Q: What does rev-vdW-DF2 give for ordered Bi2Se1.5Te1.5 in R3m, no. 160 (under uniaxial strain of +2.4% in the [11-20] direction)?
A: The energy difference ΔE with respect to the unstrained lattice is 2.873 meV atom⁻¹ and the stress along the uniaxial loading direction (positive for tension) is 1.200 GPa.

Task: estimate the PET-MAD-S 1.6 (machine-learned potential) result for Pt5CuP in P4/mmm, no. 123 (under uniaxial strain of +2.4% in the [100] direction).
Answer: energy difference ΔE with respect to the unstrained lattice 4.277 meV atom⁻¹ and stress along the uniaxial loading direction (positive for tension) 3.855 GPa

Task: estimate the r2SCAN result for W2Mo2NbCrC6 in Cm, no. 8 ((001)-plane biaxial strain: -3.6%, cell clamped out of plane) (remark: doubtful).
Answer: energy difference ΔE with respect to the unstrained lattice 80.99 meV atom⁻¹

Task: estimate the SG4 result for zinc-blende InSb in F-43m, no. 216 ((110) plane strained biaxially by +0.8%).
Answer: energy difference ΔE with respect to the unstrained lattice 1.019 meV atom⁻¹ and ⟨σ_∥⟩ (tension positive) 0.614 GPa